First-principles data

Formula	Symmetry	Case	Method	Remark	no. of unpaired electrons for defect charge +2	no. of unpaired electrons for defect charge +1	no. of unpaired electrons for defect charge 0	Ce site-projected magnetic moment inside the PAW augmentation sphere, defect charge +1 [μB]	Ce site-projected magnetic moment inside the PAW augmentation sphere, defect charge 0 [μB]
ordered ZnSe0.25S0.75	P-43m, cubic	substitutional cerium impurity at the zinc site, alloy with an ordered atomic arrangement	r2SCAN	the spin is unsure	0.0	1	2	0.95	1.31